Q: What does DFT-r2SCAN give for AuTaS3 [Cmcm]?
A: The volume is 18.6 Å³/atom.

Task: estimate the PBEsol+DMFT result for Au substituting for Pt in TiCo2Pt [P4/mmm] (12.5% Au).
Answer: largest lasting moment of a d shell in the paramagnet 0.434 μB and largest instantaneous moment of a d shell 1.598 μB

Task: estimate the rev-vdW-DF2 result for a (100) surface slab of CaPd2InGa (approximately 9 Å thick, indexed in the ordered unit cell, with Sn on the outermost Ga sites).
Answer: density of states within about 0.2 eV of the Fermi level 0.585 states/eV per atom

Task: estimate the DFT-HSE06 result for ScZr2NbC4 [Imma].
Answer: calculated band gap 0.00 eV

Q: What does DFT-PBEsol give for YSc2Ag3S6 [P31m]?
A: The mean electronic relative permittivity is 8.503 and the long-wavelength refractive index (mean over directions) is 2.916.

Q: What does vdW-DF2 give for In(Zn) (site 1 of 4) in Cd2Zn4S3Se3 [Pm] (1-in-8 replacement) (remark: doubtful: it includes the strain energy of another functional's geometry)?
A: The substitution energy is 1.11 eV.

Q: What does BLYP give for I(Se) in Mg2CdZnSe4 [I-42m] (1-in-16 replacement) (remark: doubtful: it includes the strain energy of another functional's geometry)?
A: The substitution energy is 1.68 eV.

Task: estimate the r2SCAN+SOC result for Ti4C2PSe [P-6m2].
Answer: density of states within about 0.4 eV of the Fermi level 0.410 states/eV per atom

Task: estimate the SevenNet-0 (machine-learned potential) result for SnPbGe4Si10 [Amm2].
Answer: volume 23.0 Å³/atom

Task: estimate the PET-OMat-S (machine-learned potential) result for SrScSb [P4/nmm].
Answer: shear modulus (Hill average) 22.35 GPa, Young's modulus (Hill average) 55.95 GPa, elastic constant C11 66.02 GPa, elastic constant C12 29.39 GPa, elastic constant C13 23.25 GPa and elastic constant C33 56.19 GPa

Q: What does optB88-vdW give for a (010) surface slab of MoPt2Si2Ge (approximately 9 Å thick, indexed in the ordered unit cell, with Sn on the outermost Si sites)?
A: The density of states within about 0.2 eV of the Fermi level is 0.865 states/eV per atom.

Q: What does PET-OMat-S+D3(BJ) (machine-learned potential) give for CsLiCu2Br4 (001) [I222] (13.5 Å thick layer)?
A: The surface energy is 0.19 J/m2.